crystal  symmetry  case  functional  orientationally averaged lattice thermal conductivity κ_lat with boundary scattering in 20 nm grains and the mass of one element changed (r²SCAN-BTE, T = 300 K) [W m-1 K-1]
wurtsalt ZnZrN2  P3m1  temperature: 300, grain: 20, mass of: N, mass: 4.0  Boltzmann equation in r2SCAN, with N's mass set to 4  4.66
LiLaAlSbO₆  P312, trigonal  temperature: 300, grain: 20, mass of: Li, mass: 1.0  Boltzmann equation in r2SCAN, with Li's mass set to 1  2.73
ZnAl₂GeN₄  Pmn2₁, orthorhombic  temperature: 300, grain: 20, mass of: Al, mass: 69.7  Boltzmann equation in r2SCAN, with Al's mass set to 69.7  10.17
ZnAl₂SiAs₄  I-42m, tetragonal  temperature: 300, grain: 20, mass of: Zn, mass: 27.0  Boltzmann equation in r2SCAN, with Zn's mass set to 27  5.75
CuAu-ordered GaAlN2  P-4m2  temperature: 300, grain: 20, mass of: Al, mass: 69.7  Boltzmann equation in r2SCAN, with Al's mass set to 69.7  22.53
Be₂Si₂C₃  I-4m2, tetragonal  temperature: 300, grain: 20, mass of: Be, mass: 14.0  Boltzmann equation in r2SCAN+rVV10, with Be's mass set to 14  15.26
MgAl2SnP4  I-4  temperature: 300, grain: 20, mass of: Sn, mass: 27.0  Boltzmann equation in r2SCAN, with Sn's mass set to 27  7.24
ilmenite-type magnesium metagermanate  -  temperature: 300, grain: 20, mass of: Ge, mass: 24.3  Boltzmann equation in r2SCAN, with Ge's mass set to 24.3  8.32